Simulation summary

strontium hafnium zirconium oxide (Sr2HfZrO6) (#87) was studied in DFT-HSE06 (remark: doubtful: it includes the strain energy of another functional's geometry), where its energy of mixing from SrHfO3 and SrZrO3 in the I4/mcm structure equals -0.029 meV/atom.